formula & space group & case & functional & result \\
\hline
trigonal Ga₃Ge₂NbO₁₄Sr₃ & No. 150 & Co replacing Ga, 1 in 6 & PBEsol+DMFT & largest long-lived d-shell local moment in the paramagnetic state 3.691 μB; highest instantaneous on-site magnetic moment of the d electrons 3.727 μB \\
cubic perovskite FeO₃Sr & No. 221 & Sb replacing Fe, 1 in 7 & PBEsol+DMFT & largest long-lived d-shell local moment in the paramagnetic state 3.878 μB; highest instantaneous on-site magnetic moment of the d electrons 4.022 μB \\
LaPt2Ni3 & P6/mmm & - & PBEsol+DMFT & largest long-lived d-shell local moment in the paramagnetic state 0.277 μB; highest instantaneous on-site magnetic moment of the d electrons 1.050 μB; quasiparticle mass enhancement factor m*/mb 1.984 \\
orthorhombic MoTa₅ & No. 65 & - & PBEsol+DMFT & largest long-lived d-shell local moment in the paramagnetic state 0.069 μB; highest instantaneous on-site magnetic moment of the d electrons 1.731 μB; quasiparticle mass enhancement factor m*/mb 1.017 \\
FeCoPd2Ni5 & Cm & - & PBEsol+DMFT & largest long-lived d-shell local moment in the paramagnetic state 2.703 μB; highest instantaneous on-site magnetic moment of the d electrons 2.878 μB \\
trigonal Ni₃RhSe₈ & No. 164 & - & PBEsol+DMFT & largest long-lived d-shell local moment in the paramagnetic state 0.060 μB; highest instantaneous on-site magnetic moment of the d electrons 1.206 μB; quasiparticle mass enhancement factor m*/mb 1.116 \\
monoclinic CoMn₂Ni₂ & No. 8 & - & PBEsol+DMFT & largest long-lived d-shell local moment in the paramagnetic state 0.786 μB; highest instantaneous on-site magnetic moment of the d electrons 2.205 μB; quasiparticle mass enhancement factor m*/mb 1.881 \\
Al₂CuO₄ spinel & - & Ag replacing Cu, 1 in 4 & PBEsol+DMFT & largest long-lived d-shell local moment in the paramagnetic state 0.948 μB; highest instantaneous on-site magnetic moment of the d electrons 0.977 μB \\
anti-CdI2-type OTi₂ & - & - & PBEsol+DMFT & largest long-lived d-shell local moment in the paramagnetic state 0.078 μB; highest instantaneous on-site magnetic moment of the d electrons 1.575 μB \\
Ti₃V & - & (110)-oriented slab, about 11 Å thick, with Zr for the outermost Ti & PBEsol+DMFT & largest long-lived d-shell local moment in the paramagnetic state 0.420 μB; highest instantaneous on-site magnetic moment of the d electrons 2.001 μB; quasiparticle mass enhancement factor m*/mb 1.270 \\
LiNbSe3 & R-3 & - & PBEsol+DMFT & largest long-lived d-shell local moment in the paramagnetic state 0.023 μB; highest instantaneous on-site magnetic moment of the d electrons 1.661 μB \\
MgVGe & P4/nmm & neutral V vacancy, 24-atom cell & PBEsol+DMFT & largest long-lived d-shell local moment in the paramagnetic state 0.474 μB; highest instantaneous on-site magnetic moment of the d electrons 2.002 μB \\
CrAl3 & I4/mmm & - & PBEsol+DMFT & largest long-lived d-shell local moment in the paramagnetic state 1.691 μB; highest instantaneous on-site magnetic moment of the d electrons 2.504 μB \\
orthorhombic Fe₂LaNP & No. 63 & As replacing P, 1 in 6 & PBEsol+DMFT & largest long-lived d-shell local moment in the paramagnetic state 0.661 μB; highest instantaneous on-site magnetic moment of the d electrons 1.938 μB \\
Ti6Rh7Al16 & Fm-3m & - & PBEsol+DMFT & largest long-lived d-shell local moment in the paramagnetic state 0.207 μB; highest instantaneous on-site magnetic moment of the d electrons 1.651 μB \\
cubic AlCo₂Ta & No. 225 & - & PBEsol+DMFT & largest long-lived d-shell local moment in the paramagnetic state 0.498 μB; highest instantaneous on-site magnetic moment of the d electrons 1.457 μB \\
CuMn2InSe4 & I-42m & - & PBEsol+DMFT & largest long-lived d-shell local moment in the paramagnetic state 4.770 μB; highest instantaneous on-site magnetic moment of the d electrons 4.795 μB \\
cubic Fe₄HfMg & No. 216 & Zr replacing Hf, 1 in 4 & PBEsol+DMFT & largest long-lived d-shell local moment in the paramagnetic state 1.251 μB; highest instantaneous on-site magnetic moment of the d electrons 2.122 μB \\
tetragonal Cl₄CrRb₂ & No. 139 & (001)-oriented surface, 7.9 Å film & PBEsol+DMFT & largest long-lived d-shell local moment in the paramagnetic state 3.926 μB; highest instantaneous on-site magnetic moment of the d electrons 3.980 μB \\
Fe4SiGe3 & R3 & - & PBEsol+DMFT & largest long-lived d-shell local moment in the paramagnetic state 0.678 μB; highest instantaneous on-site magnetic moment of the d electrons 1.801 μB \\
tetragonal NbO₄Ti & No. 109 & (110)-oriented surface, 7.1 Å film & PBEsol+DMFT & largest long-lived d-shell local moment in the paramagnetic state 0.260 μB; highest instantaneous on-site magnetic moment of the d electrons 1.442 μB; quasiparticle mass enhancement factor m*/mb 1.194 \\
L12 MnNi₃ & No. 221 & (311)-oriented surface, 4.2 Å film & PBEsol+DMFT & largest long-lived d-shell local moment in the paramagnetic state 3.886 μB; highest instantaneous on-site magnetic moment of the d electrons 3.975 μB \\
rhombohedral Cr₄Se₈Sr & No. 166 & Ta replacing Cr (site 1 of 2), 1 in 8 & PBEsol+DMFT & largest long-lived d-shell local moment in the paramagnetic state 3.084 μB; highest instantaneous on-site magnetic moment of the d electrons 3.328 μB \\
tetragonal Ni₂TaZn & No. 123 & - & PBEsol+DMFT & largest long-lived d-shell local moment in the paramagnetic state 0.051 μB; highest instantaneous on-site magnetic moment of the d electrons 0.987 μB; quasiparticle mass enhancement factor m*/mb 1.207 \\